| Compound | Space group | Method | Separation of the two highest valence bands in the VBM spin channel [eV] |
|---|---|---|---|
| RuIn3Na3O8 | #166 | DFT-r2SCAN | 0.64 |